First-principles data

ωB97M-V//ωB97X-D3(BJ) predicts that gaseous GeH2(NH2) (name: amidodihydridogermanium) has a Ge-centred 4p character of the orbital holding the additional electron in the structurally relaxed anion of 64 %, a Ge-centred 4s character of the orbital holding the additional electron in the structurally relaxed anion of 20 %, a H-centred 1s character of the orbital holding the additional electron in the structurally relaxed anion of 12 % and an excess-electron orbital RMS radius (optimised anion) of 1.8 Å.